Computed values

Formula  Space group  System  Theory  Volume change (at 21% shear strain) [%]  Volume change (at 24.5% shear strain) [%]  Volume change (at 28% shear strain) [%]  Volume change (at 31.5% shear strain) [%]  Volume change (at 35% shear strain) [%]
CdSe  P63mc  wurtzite structure, in shear on (10-10) along [-12-10], other stresses relaxed  r2SCAN meta-GGA  -2.9  -4.1  -5.3  -6.6  -7.9